Computed values

Within PBE+D3(BJ), tetragonal BaAg2As2 (I4/mmm, no. 139) is found to have a density of states within about 0.4 eV of the Fermi energy of 0.355 states/eV per atom. Within PBEsol, orthorhombic BaCaZr2O6(100) (Imm2, no. 44) (film thickness 5.8 Å) is found to have a theoretical bandgap of 3.46 eV. Within PBE, the (100) surface of HfTiN2 (P4/nmm) (4.7 Å film) is found to have a work function of 3.52 eV. Within HSE06@PBE, tetragonal zirconia(100) (film thickness 10.8 Å) is found to have a theoretical bandgap of 5.37 eV. Experimentally, bulk ZrO2 (tetragonal, P42/nmc) has a band gap of 5.8 eV. Within PBEsol, rhombohedral HfMoFe2Sb2(11-20) (R3m, no. 160) (film thickness 4.2 Å) (remark: doubtful) is found to have a work function of 4.26 eV. Within TPSS, As substituting for C (site 4 of 4) in SnSi5C4Ge2 (P3m1) (1 in 12) (remark: doubtful: it includes the strain energy of another functional's geometry) is found to have a substitution energy of 0.44 eV. hexagonal palladium(II) selenide(10-10) (P6_3/mmc, no. 194) (film thickness 9.9 Å) was studied in PBEsol, where its ⟨dNN⟩ equals 2.577 Å, its slab thickness d between the centres of the outermost atoms equals 8.659 Å and its smallest interatomic separation equals 2.568 Å. Within LAK, a neutral W monovacancy (V_W) in trigonal WMoS2Te2 (P3m1, no. 156) (24 atoms/cell) is found to have a theoretical E_LUMO − E_HOMO of 0.000 eV.